crystal & symmetry & system & method & remark & result \\
\hline
D019 MoIr3 & - & lead-on-molybdenum substitution, 1/6 substitution & LAK & - & DOS near EF (about ±0.4 eV) 0.516 states/eV per atom \\
TiAuIn2 & P4/mmm, #123 & silver-on-indium substitution, 1/16 substitution & HSE06 hybrid DFT & - & DOS near EF (about ±0.4 eV) 0.475 states/eV per atom \\
Sc2Cu2Zn & P4/mbm, #127 & - & SG4 & - & DOS near EF (about ±0.4 eV) 0.840 states/eV per atom \\
Mn2Ni12AlCd & I4/mmm & - & DFT (PBEsol) & - & DOS near EF (about ±0.4 eV) 1.159 states/eV per atom; spin polarization near the Fermi level -3.52 %; largest local spin magnetic moment μ_spin 3.006 Bohr magnetons; MnNi6Cd–MnNi6Al mixing energy (P4/mmm endmembers as reference) 2.316 meV per atom \\
Ca2RuSi2 & C2/m, #12 & gallium-on-silicon substitution (3-fold site), 1/12 substitution & HSE06 hybrid DFT & - & DOS near EF (about ±0.4 eV) 0.392 states/eV per atom \\
Y2Ir4NiGa3 & C222, #21 & zinc-on-gallium substitution (4-fold site), 1/9 substitution & HSE06 hybrid DFT & - & DOS near EF (about ±0.4 eV) 0.428 states/eV per atom \\
ordered In2Si0.75Ge0.25O & C2, #5 & - & optB88-vdW & doubtful: the average over energy may be far from the value at the Fermi level itself, and can even change the other way & DOS near EF (about ±0.4 eV) 0.147 states/eV per atom \\
LaZrNi2Ge2 & P-3m1, #164 & - & optPBE-vdW & - & DOS near EF (about ±0.4 eV) 0.608 states/eV per atom \\
Fr2CuF6 & Fm-3m, #225 & - & r²SCAN+rVV10 & - & DOS near EF (about ±0.4 eV) 0.312 states/eV per atom; spin polarization near the Fermi level 99.59 %; largest local spin magnetic moment μ_spin 0.623 Bohr magnetons \\
Ta2Co & I4/mcm, #140 & lead-on-tantalum substitution, 25% Pb doping & DFT (PBEsol) & - & DOS near EF (about ±0.4 eV) 0.863 states/eV per atom \\
Y8CN3 & R-3m, #166 & - & MS2 & - & DOS near EF (about ±0.4 eV) 0.639 states/eV per atom \\
Ta3Mo5 & I4mm, #107 & vanadium-on-tantalum substitution (next to 8 Mo and 6 Ta), 1/12 substitution & r²SCAN+SOC & - & DOS near EF (about ±0.4 eV) 0.518 states/eV per atom \\
MgTi2O4 & I41/amd, #141 & manganese-on-titanium substitution, 1/8 substitution & r2SCAN meta-GGA & - & DOS near EF (about ±0.4 eV) 0.262 states/eV per atom; spin polarization near the Fermi level 63.39 %; net spin magnetization integrated over the cell 10.85 Bohr magnetons; largest local spin magnetic moment μ_spin 4.303 Bohr magnetons \\
Cr3Ir & Pm-3n, #223 & tantalum-on-chromium substitution, 1/24 substitution & DFT-LDA & - & DOS near EF (about ±0.4 eV) 1.378 states/eV per atom \\
TaCoTe2 & P21/c, #14 & - & optB88-vdW & - & DOS near EF (about ±0.4 eV) 0.715 states/eV per atom \\
LaCo2Ga5 & Immm, #71 & - & r²SCAN+rVV10 & - & DOS near EF (about ±0.4 eV) 0.525 states/eV per atom \\
Nb15In & Pm-3m, #221 & neutral interstitial nitrogen, periodic cell with 32 atoms & DFT (PBEsol) & - & DOS near EF (about ±0.4 eV) 0.999 states/eV per atom \\
TaNiGe & P-62m, #189 & - & r2SCAN meta-GGA & - & DOS near EF (about ±0.4 eV) 0.643 states/eV per atom \\
Sc3RuAg2 & P4/mmm, #123 & neutral missing ruthenium atom, periodic cell with 24 atoms & HSE06 hybrid DFT & - & DOS near EF (about ±0.4 eV) 0.546 states/eV per atom \\
Ru2RhCo5 & P3m1, #156 & iron-on-ruthenium substitution (site 1 of 2), 25% Fe doping & SCAN+rVV10 & - & DOS near EF (about ±0.4 eV) 0.965 states/eV per atom; spin polarization near the Fermi level -29.77 %; net spin magnetization integrated over the cell 21.75 Bohr magnetons; largest local spin magnetic moment μ_spin 2.888 Bohr magnetons \\
Zr6RhBi2 & P-62m, #189 & lead-on-bismuth substitution, 1/6 substitution & DFT (PBEsol) & - & DOS near EF (about ±0.4 eV) 0.903 states/eV per atom \\
Ba3Ti2O6 & I4/mmm & - & r2SCAN meta-GGA & - & DOS near EF (about ±0.4 eV) 0.407 states/eV per atom \\
ε-TiO & - & chromium-on-titanium substitution (3-fold site), 1/18 substitution & r2SCAN meta-GGA & - & DOS near EF (about ±0.4 eV) 0.230 states/eV per atom; spin polarization near the Fermi level 28.12 %; net spin magnetization integrated over the cell 2.261 Bohr magnetons \\
ZnGaSnSb3 & Imm2, #44 & - & HSEsol & - & DOS near EF (about ±0.4 eV) 0.034 states/eV per atom \\